Simulation summary

formula & system & functional & remark & minimum bond distance r$_{min}$(N–Ga) [Å] & d$_{max}$(N–Ga) [Å] & r(N_surf–W_ads) [Å] \\
\hline
clean GaN(10$\bar{1}$0) surface & surface N atom (bonded to 3 Ga, and to W of the adsorbate; 0.1 Å above the adsorbate-free surface's top heavy atom) beside intact adsorbed WF6, areal coverage of 1.01 per square nanometer & r2SCAN+rVV10 & partly dissociated, with a bond stretched by over 18% & 1.99 & 2.04 & 1.93 \\